First-principles data

1. chalcopyrite SnZnAs₂(110) surface (space group I-42d), 6.2 Å film: PET-OMAD-S+D3(BJ) (machine-learned potential) surface energy γ 0.89 J/m^2
2. L10 FePt(110) surface, 3.8 Å film: PBE (remark: doubtful: it includes the strain energy of another functional's geometry) surface energy γ 2.06 J/m^2
3. AlBN₂(11-20) surface (space group P3m1), 7.1 Å film: MACE-MPA-0 (machine-learned potential) surface energy γ 0.48 J/m^2
4. Ag(0001) surface (space group R-3m), 21.3 Å film: r2SCAN+D4 surface energy γ 1.12 J/m^2; vs measured: Ag (Fm-3m): mean surface energy 1.14 J/m² (crystal-vapor)
5. Si₅C₃Ge₂(100) surface (space group C2), 15.3 Å film: PET-MAD-S 1.6 (machine-learned potential) (remark: doubtful: the cells may differ in a second way, such as a distortion that only some of them made, so their differences needn't come from the stated change) surface energy γ 1.75 J/m^2
6. NiPtSi₂(010) surface (space group Pmc2₁), 5.8 Å film: PBEsol surface energy γ 2.29 J/m^2
7. CrPAs (space group C2/m), (100) surface, 14.6 Å film: r²SCAN (remark: doubtful: it includes the strain energy of another functional's geometry) surface energy γ 1.29 J/m^2
8. W₂Nb(010) surface (space group Cmmm), 6.8 Å film: PET-OMat-S (machine-learned potential) surface energy γ 2.88 J/m^2
9. MoSi2-type Zr₂Cu(110) surface, 4.5 Å film: MACE-MPA-0 (machine-learned potential) surface energy γ 1.51 J/m^2
10. Al₃Ag₂Ni(110) surface (space group P4/mmm), 8.4 Å film: LDA (remark: doubtful: it includes the strain energy of another functional's geometry) surface energy γ 1.47 J/m^2
11. Mn₃Ge(111) surface (space group Pm-3m), 6.2 Å film: PET-OMat-S (machine-learned potential) surface energy γ 1.70 J/m^2
12. CdZnNCl (space group R3m), (11-20) surface, 3.5 Å film: PBE+D3 (remark: doubtful: it includes the strain energy of another functional's geometry) surface energy γ 0.64 J/m^2
13. HfZrC2 (space group P4/mmm), (110) surface, 11.5 Å film: LDA surface energy γ 2.04 J/m^2
14. AlGa₂P₂As(11-20) surface (space group P3m1), 7.9 Å film: PBE surface energy γ 0.71 J/m^2
15. TiSi₃C₄(11-20) surface (space group P3m1), 6.3 Å film: PBE surface energy γ 2.15 J/m^2
16. rock-salt InP (space group Fm-3m), (110) surface, 7.8 Å film: PBEsol (remark: doubtful: it includes the strain energy of another functional's geometry) surface energy γ 0.70 J/m^2; vs measured: InP (F-43m): surface energy 0.86 J/m² (single crystal, (110) face, indentation bend fracture)